Simulation summary

HSEsol run on Hf₂Ge in I4/mcm finished: density of states within about 0.4 eV of the Fermi level = 0.300 states/eV per atom